{"formula": "substrate-free Hf0.5Zr0.5O2 film 6 cation layers thick, cut parallel to the (010) plane of the monoclinic P21/c crystal", "case": "Hf and Zr alternating plane by plane, 1 surface O swapped for 2 Cl apiece on each side of a cell of area 27 Å²", "xc": "r2SCAN+rVV10", "remark": "not checked against measurements", "mean cation Bader charge in cation layer 1 (counted from the face with the higher vacuum level) [e]": 2.55, "mean cation Bader charge in cation layer 2 (counted from the face with the higher vacuum level) [e]": 2.66, "mean cation Bader charge in cation layer 3 (counted from the face with the higher vacuum level) [e]": 2.66, "mean cation Bader charge in cation layer 4 (counted from the face with the higher vacuum level) [e]": 2.66, "mean cation Bader charge in cation layer 5 (counted from the face with the higher vacuum level) [e]": 2.66, "mean cation Bader charge in cation layer 6 (counted from the face with the higher vacuum level) [e]": 2.55}
{"formula": "a free-standing (110) film of 8 cation layers cut from monoclinic (P21/c) HfO2", "case": "with 3 NH3 taken up on each face per 38 Å² cell", "xc": "r2SCAN+rVV10", "remark": "not checked against measurements", "mean cation Bader charge in cation layer 1 (counted from the surface, mean of both faces) [e]": 2.61, "mean cation Bader charge in cation layer 2 (counted from the surface, mean of both faces) [e]": 2.64, "mean cation Bader charge in cation layer 3 (counted from the surface, mean of both faces) [e]": 2.65, "mean cation Bader charge in cation layer 4 (counted from the surface, mean of both faces) [e]": 2.65}
{"formula": "isolated slab with 6 metal-atom layers built from bulk non-polar Pbcn ZrO2 in the (001) orientation", "case": "indexed in a 5.0 × 5.6 × 5.2 Å basis, double-sided H2O adsorption, 2 per side per 28 Å² cell", "xc": "r2SCAN+rVV10", "remark": "not checked against measurements; the Pbcn crystal isn't quite a minimum; it may have no barrier to the lower form; only metastable", "mean cation Bader charge in cation layer 1 (counted from the surface, mean of both faces) [e]": 2.70, "mean cation Bader charge in cation layer 2 (counted from the surface, mean of both faces) [e]": 2.69, "mean cation Bader charge in cation layer 3 (counted from the surface, mean of both faces) [e]": 2.69}